{"compound": "Ba2Pt4CuGe3", "space_group": "P-4m2", "method": "PET-MAD-S 1.6 (machine-learned potential)", "ΔEf [eV atom⁻¹]": -0.74}
{"compound": "AlNi₇", "space_group": "P2/m, no. 10", "method": "SevenNet-0 (machine-learned potential)", "ΔEf [eV atom⁻¹]": -0.18}
{"compound": "Sc₃Ti₃FeBiSb", "space_group": "P-62c, no. 190", "method": "r²SCAN", "ΔEf [eV atom⁻¹]": -0.49}
{"compound": "Pt₃CoO₄", "space_group": "Cc, no. 9", "method": "PBE+U", "ΔEf [eV atom⁻¹]": -0.72}
{"compound": "Hf7ZrC2N2", "space_group": "Pmm2", "method": "MACE-MPA-0 (machine-learned potential)", "ΔEf [eV atom⁻¹]": -0.98}
{"compound": "Fe2Al3Sn", "space_group": "Fd-3m", "method": "SevenNet-l3i5 (machine-learned potential)", "ΔEf [eV atom⁻¹]": -0.14}
{"compound": "InGa₅B₂P₈", "space_group": "R3m, no. 160", "method": "r²SCAN", "ΔEf [eV atom⁻¹]": -0.27}
{"compound": "CrRu₂ZnCd", "space_group": "Pmmn, no. 59", "method": "BEEF-vdW", "remark": "doubtful: it includes the strain energy of another functional's geometry", "ΔEf [eV atom⁻¹]": 0.13}
{"compound": "ordered In₀.₇₅Al₀.₂₅As", "space_group": "Cm, no. 8", "system": "P1-type order, 46% pairs of dissimilar atoms", "method": "MACE-MPA-0 (machine-learned potential)", "ΔEf [eV atom⁻¹]": -0.30}
{"compound": "MgIrAgIn", "space_group": "P-43m", "method": "MACE-MPA-0 (machine-learned potential)", "ΔEf [eV atom⁻¹]": -0.20}
{"compound": "C₆H₆INO", "space_group": "P2₁, no. 4", "method": "HSE06+D3(BJ)", "ΔEf [eV atom⁻¹]": -0.15}
{"compound": "Li₂TlGaSe₄", "space_group": "I-42m, no. 121", "method": "SCAN", "remark": "doubtful: it includes the strain energy of another functional's geometry", "ΔEf [eV atom⁻¹]": -0.85}